{"compound": "pseudomorphic Si0.5Ge0.5/Si(001)", "system": "Ge atom (bonded to 1 Si at 2.41 Å and 2 Ge at 2.46 to 2.53 Å; 2.0 Å from the defect's centre; 4.8 Å into the Si0.5Ge0.5 from the interface) at a Ge vacancy (charge -1; spin moment 1 μB; 3.5 Å into the Si0.5Ge0.5 from the interface) in a stack", "method": "HSE", "remark": "one small model of the interface", "intrinsic-atomic-orbital (IAO) charge of Ge (ground state) [e]": -0.14}
{"compound": "GeO2 on Ge(001)", "system": "Ge atom (bonded to 1 H at 1.51 Å, 1 O at 1.76 Å and 2 Ge at 2.43 to 2.45 Å; 0.9 Å into the Ge from the interface) in a stack", "method": "HSE", "remark": "one small model of the interface", "intrinsic-atomic-orbital (IAO) charge of Ge (ground state) [e]": 0.62}
{"compound": "pseudomorphic Si0.75Ge0.25/Si(001)", "system": "Ge atom (bonded to 4 Si at 2.39 to 2.42 Å; 3.8 Å from the defect's centre; 6.2 Å into the Si0.75Ge0.25 from the other interface) at a Ge vacancy (charge -1; spin moment 1 μB; 7.6 Å into the Si0.75Ge0.25 from the interface) in a stack", "method": "HSE", "remark": "one small model of the interface", "intrinsic-atomic-orbital (IAO) charge of Ge (ground state) [e]": -0.10}